## Rh2PdZn3 (P4/mmm), (110) surface, 8.4 Å film
PBEsol results
surface energy: 1.86 J/m²

## AgCuZn2(100) (I-4m2), thickness t = 9.3 Å
PET-MAD-S 1.6 (machine-learned potential) results
surface energy: 1.24 J/m²